First-principles data

rev-vdW-DF2//r2SCAN+rVV10 predicts that the reaction 1/2 S2(g) → S(surface) on initially bare Mo(110), after adsorbing 14.3 S per nm² (0.84 nm² cell) (remark: r2SCAN+rVV10 missed its lab check; a rebuilt layer, which a real surface needn't reach) has a mean reaction energy (from zero up to this coverage) of -2.59 eV and a mean reaction energy (from 10.7 per nm² up to this coverage) of -1.05 eV.

r2SCAN+rVV10 predicts that a Si dangling bond (backed by two O and one Ge) near the interface of SiO2 on Ge(001) (1.1 Å into the amorphous SiO2 from interface 2, total charge 0, reaction: Si• + HF → Si-F + H) (remark: one path at one site in one model; the released atom ends up bonded, not free; not checked against measurements) has a forward barrier of 0.12 eV.

r2SCAN+rVV10 predicts that amorphous Al2O3 with 7.2 F per nm², with adsorbed TaCl5 (molecular adsorption, coverage 0.90 nm⁻²) (remark: one small patch, and a learned potential made the glass; the surface is metastable, as it has a lower form; a bond of the surface opens) has a net Bader charge on the adsorbate of -0.35 e and a vacuum level shift on adsorption of -0.08 eV.

ωB97M-V/SMD//B3LYP-D4 with no outer waters predicts that aqueous [PO(OH)3] (tetrahedral, singlet) has a Wiberg bond order from P to oxo of 1.22 and a Wiberg bond order from P to hydroxide of 0.78.

RPBE on rescaled r2SCAN geometries predicts that a freestanding 0.69 nm (111) film of aluminum in No. 225 (slab of 3 atomic layers, ordered H adlayer (7.3 atoms/nm²) on the top surface, 300 K, transport along [1-21]) (remark: not checked against measurements) has a ballistic conductance per width (Fermi level shifted by -0.2 eV) of 7.38 G₀/nm, a ballistic conductance per width (Fermi level shifted by -0.1 eV) of 7.87 G₀/nm, a ballistic conductance per width (Fermi level shifted by +0.1 eV) of 7.61 G₀/nm and a ballistic conductance per width (Fermi level shifted by +0.2 eV) of 8.26 G₀/nm.

HSE06 (partly with r2SCAN force constants) + T-matrix and Boltzmann transport gives P on O's site in beta-Ga2O3 in C2/m (threefold (two tetrahedral Ga neighbors) O site, charge -1, P relaxed off the site, no free-carrier scattering, averaged over directions) (remark: the same calculation in r2SCAN missed its lab check on dopants that give free carriers; the defect's scattering is probably a little low) a threshold defect concentration (lowering the lattice thermal conductivity at 300 K by 10%) of 3.6e+19 cm⁻³ and a threshold defect concentration (lowering the lattice thermal conductivity at 300 K by 50%) of 6e+20 cm⁻³.

r2SCAN meta-GGA gives grain-boundary Ta in fcc Cu, S11 (113)[1-10] symmetric tilt boundary (substitutional at a Cu site 2.2 Å from the GB plane, one solute per 0.85 nm²) (remark: this method missed its lab check) a segregation energy from a substitutional site in bulk Cu (negative if bound) of -0.14 eV.

r2SCAN+rVV10 predicts that the band of the rock of CH3 bonded to Si (mixed with the antisymmetric Si-C stretch of CH3 bonded to Si; the 3rd highest in wavenumber of 3 such; 2 modes per cell) at the reacting site after the step SiMe3(NMe2) → SiMe3* + NMe2* on p(2×2) asymmetric-dimer phase of bare Si(100) (cell covering 1.2 square nanometres) (remark: the product may have lower forms) has a share of the named motion in the band of 76 %.

ωB97M-V//PBE0-D3(BJ) predicts that the gas-phase reaction MoF4 + SiH4 → MoHF3 + SiH3F (remark: not checked against measurements) has a reaction enthalpy at 298 K of -47.6 kJ/mol, a Gibbs energy of reaction at 298 K and 1 bar of -51 kJ/mol, a Gibbs energy of reaction at 500 K and 1 bar of -55 kJ/mol and a Gibbs energy of reaction at 700 K and 1 bar of -60 kJ/mol.

transition-state theory on optB88-vdW//r2SCAN+rVV10 predicts that the reaction MoF6 → MoF5* + F* at a full inhibitor layer of 3-hexyne (bound by hexyne → C6H9* + ½ H2; 2.8 per nm²) on clean TiN (100) facet (1.78 nm² supercell, gas pressure 10 Pa) (remark: not checked against measurements; its electronic state is in doubt; no saddle was found; the products lie above the transition state; with estimated vibrations) has a log10 of the forward rate per site in s⁻¹, ignoring the reverse reaction (400 °C) of 4.1.

PBEsol on r2SCAN+rVV10 geometries predicts that an unsupported (100) nanosheet comprising 3 cationic layers of antipolar Pbca-HfO2 (10.0 x 5.2 x 5.0 Å reference cell for hkl, uncovered surfaces) (remark: not checked against measurements) has an energy of the crystal that it was cut from relative to the bulk monoclinic (P21/c) phase of 42.3 meV per cation.

r2SCAN meta-GGA predicts that an O atom (bonded to 3 In; 2.68 Å from the defect) at an O vacancy holding one H (charge -1; as H on metal; the missing O was bonded to 2 In and 1 Ga; nearest metals In at 1.8 Å, In at 2.1 Å, Ga at 2.1 Å, In at 3.7 Å and Ga at 3.7 Å) in indium gallium oxide (amorphous, 1 In per 1 Ga) (remark: such values missed their lab check; a learned potential made the glass; metals trap two of the electrons, and in HSE06 such forms are almost never as stable as charge +1) has a quadrupole coupling C_Q of ¹⁷O of 4.14 MHz and a field-gradient asymmetry η of 0.33.

PBE0-D3(BJ) on r2SCAN+rVV10 geometries predicts that the reaction Si-O + H2O → Si-OH + H-O of one molecule with one Si-O bond in borosilicate glass with four B to 15 Si (modelled as Si30B8O72) (at one 1.63 Å bond picked as typical, with the attacked Si bonded to 4 O, and the leaving O to 2 Si at an angle of 124° to the bond) (remark: the glass is a bond-switching model) has a calculated gap of the cell at Γ (before the molecule comes) of 8.25 eV, a calculated gap of the cell at Γ (with the molecule beside it, before it reacts) of 8.15 eV and a calculated gap of the cell at Γ (in the product) of 8.05 eV.

r2SCAN+rVV10 predicts that wurtzite Al0.75Sc0.25N with Zn on 4.17% of the cation sites and O on 4.17% of the anion sites (zero external stress, random alloy modelled by one Al34Sc12Zn2N46O2 SQS) has an effective coordination number of Al of 4.0, a mean bond length of Al of 1.898 Å, an effective coordination number of Sc of 4.0, a mean bond length of Sc of 2.071 Å, an effective coordination number of Zn of 3.7 and a mean bond length of Zn of 2.025 Å.

r2SCAN meta-GGA predicts that Al dopant at the coincident-lattice interphase boundary between Ir(111) and body-centred cubic Ta(110) (substituting on the most compressed Ir site, one solute atom per 0.77 nm², matched at 6:5 surface cells, rotated by 19.5°, Ta strained by 0.8% and -1.3%) (remark: not checked against measurements; an idealized interface, with no sites tried inside the Ta) has a segregation energy from a substitutional site in bulk Ir (negative if bound) of -0.04 eV.

transition-state theory on ωB97M-V//r2SCAN+rVV10 predicts that the reaction O-H* + Mo(MeCp)(CO)2(NO) → O-Mo(CO)2(NO)* + MeCpH (Mo(MeCp)(CO)2(NO) = dicarbonyl(methylcyclopentadienyl)(nitrosyl)molybdenum) on m-ZrO2(-111) hydroxylated with 4.5 bridging OH nm⁻² (1.33 nm² supercell, gas pressure 10 Pa) (remark: r2SCAN+rVV10 missed its lab check on sticking probabilities; with estimated vibrations) has a Arrhenius activation energy of the reaction from the adsorbed state (250 °C) of 1.46 eV, a log10 of the rate constant of the reaction from the adsorbed state in s⁻¹ (250 °C) of -1.0, a log10 of the reverse rate constant in s⁻¹ (250 °C) of 10.2 and a log10 of the reaction probability per collision (250 °C) of -9.6.

a collision-limit estimate on PBE0-D3(BJ) predicts that the gas-phase reaction SiI → Si + I (remark: not checked against measurements) has a log10 of an upper bound on the high-pressure rate constant in s⁻¹ (200 °C) of -18.9, a log10 of an upper bound on the high-pressure rate constant in s⁻¹ (300 °C) of -13.0 and a log10 of an upper bound on the high-pressure rate constant in s⁻¹ (400 °C) of -8.9.

B2GP-PLYP-D3(BJ)//ωB97X-D3(BJ) predicts that gaseous Ru(EtCp)2 (name: bis(ethylcyclopentadienyl)ruthenium) has a vertical ionization energy of 7.20 eV.

RPBE//r2SCAN+rVV10 gives the reaction 1/2 Br2(g) → Br(surface) on initially bare Si0.5Ge0.5(100), with buckled dimers (p(2×2)), after adsorbing 1.6 Br per nm² (simulation cell with a 1.23 nm² cross-section parallel to the surface) (remark: r2SCAN+rVV10 missed its lab check on metals; one random arrangement of the alloy) a mean reaction energy (from zero up to this coverage) of -1.73 eV.

r2SCAN meta-GGA gives the N–H complex (N_i–H_i) in 4H-silicon carbide (4H polytype, charge 0, Cs symmetry, local vibrational mode: the highest of 8, mainly a stretch of C-H) an isotope shift of the harmonic wavenumber (D in place of the defect's H) of -795.7 cm-1, a harmonic H/D wavenumber ratio (D in place of the defect's H) of 1.367 and an isotope shift of the harmonic wavenumber (¹³C in place of ¹²C at a C 1.09 Å from the defect's H) of -7.6 cm-1.

GGA-PBEsol gives wurtzite Ga0.75Sc0.25N with B on 16.7% of the cation sites (stress-free, one quasi-random Ga28Sc12B8N48 cell, lowest unconstrained path found for polarization reversal in 48 formula units) (remark: not checked against measurements) a switching barrier of 40.9 meV per formula unit.

LAK on r2SCAN geometries gives an In atom (neighbours O at 2.12, 2.18, 2.19, 2.19 and 2.44 Å; H at 1.78 Å; nearest metal Ga at 3.19 Å; 1.78 Å from the defect) at interstitial H (charge -1; as H on metal; nearest metals In at 1.8 Å, In at 2.0 Å, Ga at 3.2 Å, In at 3.3 Å and Zn at 3.5 Å) in a-InGaZnO (In:Ga:Zn = 10:1:1) (remark: such values missed their lab check, which had only other elements; a learned potential made the glass; usually not the lowest form at this charge) a quadrupole coupling C_Q of ¹¹⁵In of -219 MHz and a field-gradient asymmetry η of 0.66.

GGA-PBEsol gives wurtzite AlN with In on 4.17% of the cation sites and La on 4.17% of the cation sites (stress-free, one quasi-random Al44In2La2N48 cell) (remark: the same calculation in HSE06 missed its lab check) a calculated band gap (counting any defect levels) of 2.90 eV.

GGA-PBEsol predicts that wurtzite Zn0.67Mg0.33O doped with Zr (2.08% of cation sites), charge-compensated by cation vacancies (2.08% of cation sites) (zero external stress, random alloy modelled by one Zn30Mg16ZrO48 SQS) (remark: not checked against measurements) has a longitudinal sound speed along c at open circuit of 6.07 km/s.